{"compound": "rhombohedral ScAlN2", "space_group": "No. 160", "method": "PBEsol0", "computed smallest direct gap [eV]": 4.594}
{"compound": "monoclinic Sn3SiGe4", "space_group": "No. 8", "method": "GFN1-xTB (tight binding)", "remark": "without LO-TO splitting", "top optical phonon [cm⁻¹]": 305}
{"compound": "hexagonal MgZnAl", "space_group": "No. 189", "method": "DFT (PBEsol)", "lowest optical phonon at the zone centre (negative if imaginary) [cm⁻¹]": 114.5, "resistivity from phonons at 300 K (in the basal plane) [μΩ cm]": 8.682, "resistivity from phonons at 300 K (along c) [μΩ cm]": 7.174, "electron-phonon coupling constant λ": 0.362, "electrons' mean free path at 300 K [nm]": 13.97}
{"compound": "tetragonal YHfGa6", "space_group": "No. 123", "method": "r2SCAN meta-GGA", "resistivity from phonons at 300 K (in the basal plane) [μΩ cm]": 16.15, "resistivity from phonons at 300 K (along c) [μΩ cm]": 15.19, "electron-phonon coupling constant λ": 0.445, "electrons' mean free path at 300 K [nm]": 9.631}
{"compound": "LiTaPtHg", "space_group": "F-43m", "method": "HSE12s", "lowest optical phonon at the zone centre (negative if imaginary) [cm⁻¹]": 127.8}
{"compound": "rhombohedral Pd5Sn", "space_group": "No. 155", "method": "DFT-LDA", "remark": "doubtful: it includes the strain energy of another functional's geometry", "energy of formation [eV per atom]": -0.3}
{"compound": "tetragonal AlGaN2", "space_group": "No. 123", "system": "superlattice period 1 + 1", "method": "DFT (PBEsol)", "volume [Å³ per atom]": 9}
{"compound": "CaSiTeO6", "space_group": "P-6c2", "system": "+3% uniaxial strain along [0001]", "method": "SevenNet-0 (machine-learned potential)", "volume [Å³ per atom]": 13}
{"compound": "tetragonal VW2TiSi8", "space_group": "No. 123", "method": "PET-OMat-S (machine-learned potential)", "bulk modulus [GPa]": 178}
{"compound": "triclinic Be3ZnCd2S4Se2", "space_group": "No. 1", "method": "r2SCAN meta-GGA", "volume [Å³ per atom]": 19}
{"compound": "Li4BaN2", "space_group": "I41/amd", "method": "DFT (PBEsol)", "density [g/cm³]": 3.148, "mean distance to the nearest neighbour [Å]": 2.088, "lattice constant a [Å]": 3.822, "lattice constant c [Å]": 27.89, "mean distance from the Ba site to its 6 nearest neighbours [Å]": 2.797}
{"compound": "cubic KNa2As", "space_group": "No. 225", "method": "PBEsol+D3(BJ)", "computed band gap [eV]": 0.9}
{"compound": "CuInSnTe4", "space_group": "I-4", "method": "DFT-LDA", "bulk modulus [GPa]": 32}
{"compound": "MgPb3SnS5", "space_group": "R3m", "method": "DFT-LDA", "volume [Å³ per atom]": 23}
{"compound": "monoclinic Ba4Pt", "space_group": "No. 10", "method": "r2SCAN meta-GGA", "bulk modulus [GPa]": 11}
{"compound": "W2Cr3Mo", "space_group": "Amm2", "method": "DFT (PBEsol)", "energy of formation [eV per atom]": 0.1}
{"compound": "YTiB4", "space_group": "Pmmm", "system": "1 + 1 superlattice", "method": "PET-OMat-S (machine-learned potential)", "shear modulus (Hill average) [GPa]": 177.2, "Young's modulus (Hill average) [GPa]": 403.5, "Poisson's ratio (Hill average)": 0.138, "longitudinal speed of sound in a polycrystal [km/s]": 9.357, "transverse speed of sound in a polycrystal [km/s]": 6.062, "elastic Debye temperature [K]": 909.2}
{"compound": "rhombohedral AgLaTe2", "space_group": "No. 166", "method": "r2SCAN meta-GGA", "remark": "without LO-TO splitting", "top optical phonon [cm⁻¹]": 126}
{"compound": "alpha-quartz silicon dioxide", "space_group": "No. 154", "system": "under 8 GPa pressure", "method": "DD-RSH-CAM", "computed band gap [eV]": 11.2, "lab value": "SiO2 (quartz, P3121) at ambient pressure: band gap 9.0 eV (approximate)"}
{"compound": "rhombohedral Pb3MgSe2Te2", "space_group": "No. 160", "system": "under biaxial strain of +1% in the (10-10) plane", "method": "DFT-LDA", "energy relative to the unstrained cell [meV/atom]": 1.404, "mean in-plane stress, positive in tension [GPa]": 0.812}
{"compound": "YNiRh", "space_group": "P-6m2", "method": "BEEF-vdW", "energy of formation [eV per atom]": -0.6}
{"compound": "tetragonal Hf4PtAg", "space_group": "No. 123", "method": "HSE06 hybrid DFT", "volume [Å³ per atom]": 20}
{"compound": "rhombohedral Ca3Al2Te6", "space_group": "No. 146", "system": "under biaxial strain of -2% in the (0001) plane", "method": "PET-OMAD-S (machine-learned potential)", "volume [Å³ per atom]": 36}
{"compound": "monoclinic HfZrSi4C6", "space_group": "No. 8", "method": "DFT (PBEsol)", "lowest optical phonon at the zone centre (negative if imaginary) [cm⁻¹]": 104.7}